ScNi3Ge2 in P63/mmc was studied in r²SCAN, where its interband ε2 (3 eV) equals 11 and its interband ε2 (5 eV) equals 8.1.
Within r²SCAN, Y2SnN in R-3m is found to have an interband ε2 (3 eV) of 9.0 and an interband ε2 (5 eV) of 5.5.
V2Al3 in P4/m was studied in r²SCAN, where its interband ε2 (0.5 eV) equals 65, its interband ε2 (0.75 eV) equals 48, its interband ε2 (1 eV) equals 34, its interband ε2 (1.25 eV) equals 33, its interband ε2 (1.5 eV) equals 23 and its interband ε2 (2 eV) equals 17.
Sn4Sb3 in R-3m was studied in r2SCAN+rVV10, where its interband ε2 (3 eV) equals 6.0 and its interband ε2 (5 eV) equals 4.6.
Ti3NbIr2 in Cmmm was studied in r²SCAN, where its interband ε2 (0.5 eV) equals 44, its interband ε2 (0.75 eV) equals 42, its interband ε2 (1 eV) equals 39, its interband ε2 (1.25 eV) equals 42, its interband ε2 (1.5 eV) equals 48 and its interband ε2 (2 eV) equals 39.
CaPd6Bi4 in P-6m2 was studied in r²SCAN, where its interband ε2 (0.5 eV) equals 105, its interband ε2 (0.75 eV) equals 58, its interband ε2 (1 eV) equals 32, its interband ε2 (1.25 eV) equals 28, its interband ε2 (1.5 eV) equals 21 and its interband ε2 (2 eV) equals 12.
Within r²SCAN, RuRhPdPt in P4mm is found to have an interband ε2 (0.5 eV) of 256, an interband ε2 (0.75 eV) of 147, an interband ε2 (1 eV) of 94, an interband ε2 (1.25 eV) of 72, an interband ε2 (1.5 eV) of 47 and an interband ε2 (2 eV) of 28.
TiP (titanium monophosphide) in P63/mmc was studied in r²SCAN, where its interband ε2 (3 eV) equals 14 and its interband ε2 (5 eV) equals 11.
Ba4N2F in R-3m was studied in r2SCAN+rVV10, where its interband ε2 (0.5 eV) equals 8.0, its interband ε2 (0.75 eV) equals 2.0, its interband ε2 (1 eV) equals 0.77, its interband ε2 (1.25 eV) equals 0.40, its interband ε2 (1.5 eV) equals 0.37 and its interband ε2 (2 eV) equals 3.4.
Ba3LaO4 in I4/mmm was studied in r²SCAN, where its interband ε2 (3 eV) equals 0.08 and its interband ε2 (5 eV) equals 1.5.
Sr2Au4Al3Sn in P-4m2 was studied in r²SCAN, where its interband ε2 (0.5 eV) equals 78, its interband ε2 (0.75 eV) equals 61, its interband ε2 (1 eV) equals 42, its interband ε2 (1.25 eV) equals 30, its interband ε2 (1.5 eV) equals 22 and its interband ε2 (2 eV) equals 17.
Ba3Au2In7 in R-3m was studied in r²SCAN, where its interband ε2 (3 eV) equals 10 and its interband ε2 (5 eV) equals 4.1.
Au5Zn in P4/mmm was studied in r²SCAN, where its interband ε2 (3 eV) equals 7.4 and its interband ε2 (5 eV) equals 4.6.
BaAg2Sb2 in P4/nmm was studied in r2SCAN+rVV10, where its interband ε2 (3 eV) equals 15 and its interband ε2 (5 eV) equals 7.0.
Ag3ZnAl6 in P-3m1 was studied in r²SCAN, where its interband ε2 (0.5 eV) equals 211, its interband ε2 (0.75 eV) equals 100, its interband ε2 (1 eV) equals 80, its interband ε2 (1.25 eV) equals 75, its interband ε2 (1.5 eV) equals 46 and its interband ε2 (2 eV) equals 24.
Sc3ZrN4 in Cmmm was studied in r²SCAN, where its interband ε2 (0.5 eV) equals 0.09, its interband ε2 (0.75 eV) equals 2.1, its interband ε2 (1 eV) equals 1.1, its interband ε2 (1.25 eV) equals 0.35, its interband ε2 (1.5 eV) equals 0.15 and its interband ε2 (2 eV) equals 0.05.
Ho6Ni2Ga in Immm was studied in r²SCAN, where its interband ε2 (3 eV) equals 12 and its interband ε2 (5 eV) equals 5.5.
Within r²SCAN, HfNb6Mo2 in C2/m is found to have an interband ε2 (3 eV) of 20 and an interband ε2 (5 eV) of 17.
Ba2SrYS4 in P2/m was studied in r2SCAN+rVV10, where its interband ε2 (3 eV) equals 0.08 and its interband ε2 (5 eV) equals 3.8.
Within r²SCAN, Ca2YPt3 in Cmmm is found to have an interband ε2 (0.5 eV) of 16, an interband ε2 (0.75 eV) of 11, an interband ε2 (1 eV) of 24, an interband ε2 (1.25 eV) of 35, an interband ε2 (1.5 eV) of 29 and an interband ε2 (2 eV) of 12.
ScZrCuGa in F-43m was studied in r²SCAN, where its interband ε2 (0.5 eV) equals 50, its interband ε2 (0.75 eV) equals 52, its interband ε2 (1 eV) equals 33, its interband ε2 (1.25 eV) equals 28, its interband ε2 (1.5 eV) equals 23 and its interband ε2 (2 eV) equals 16.
Within r²SCAN, Mg3RhGa in Pmmn is found to have an interband ε2 (3 eV) of 12 and an interband ε2 (5 eV) of 4.7.
Within r²SCAN, Y10Ge3Bi3 in P-62m is found to have an interband ε2 (0.5 eV) of 33, an interband ε2 (0.75 eV) of 22, an interband ε2 (1 eV) of 14, an interband ε2 (1.25 eV) of 10, an interband ε2 (1.5 eV) of 15 and an interband ε2 (2 eV) of 17.
Within r²SCAN, Cu2Au7Al2 in C2/m is found to have an interband ε2 (0.5 eV) of 99, an interband ε2 (0.75 eV) of 58, an interband ε2 (1 eV) of 37, an interband ε2 (1.25 eV) of 24, an interband ε2 (1.5 eV) of 17 and an interband ε2 (2 eV) of 8.7.